| Compound | Space group | System | Functional | Remark | Result |
|---|---|---|---|---|---|
| ordered Mg0.75Zn0.25O | I4/mmm | - | hybrid DFT (HSE06) | - | computed direct band gap 5.47 eV; volumetric mass density 4.47 g cm⁻³; energy relative to competing phases 29 meV/atom |
| RbNbTeO6 | Ima2 | - | DFT (r2SCAN) | - | bulk elastic modulus 115 GPa |
| V2CN | R-3m | - | DFT (r2SCAN) | - | maximum atomic magnetic moment μ_max 0.52 Bohr magnetons; magnetisation μ0M 0.00 T; abs((N_↑ − N_↓)/(N_↑ + N_↓)) at EF 0.00 %; energy advantage of parallel spin alignment over the best alternative arrangement -7 meV per magnetic atom |
| BeAl2SnN4 | Pc | (010) surface | DFT (r2SCAN) | - | IP 5.85 eV |
| SbAs3S4F6 | Pbcm | - | r²SCAN+rVV10 | - | formation energy -1.38 eV atom⁻¹ |
| UTaC2 | R-3m | neutral C vacancy (VC), C-rich | DFT (r2SCAN) | - | defect formation energy 1.79 eV |
| Na5WSbSe8 | Fdd2 | - | r²SCAN+rVV10 | - | bulk elastic modulus 20 GPa |
| La4Pd2ThTe8 | P2 | - | r²SCAN+rVV10 | - | formation energy -1.56 eV atom⁻¹ |
| Ti2SiC | P63/mmc | (10-10) surface | DFT (r2SCAN) | - | workfunction 4.11 eV |
| Be3TeSe2 | P6_1 | - | a search for surface states (r²SCAN+rVV10) | may differ on a face or cut of like energy | computed combined extension of occupied and unoccupied surface states into the gap 0.27 eV; computed energy by which filled surface states extend into the bandgap 0.00 eV; computed energy depth to which empty surface states extend into the bandgap 0.27 eV |
| NaBa4Cu3S4F4 | P-42m | - | hybrid DFT (HSE06) | - | computed bandgap energy 3.03 eV |
| o-phosphorus pentoxide | - | - | G₀W₀@r²SCAN | - | lowest direct Eg^QP (G0W0 from r2SCAN) 9.77 eV; r2SCAN-based G0W0 direct–fundamental gap difference 0.00 eV |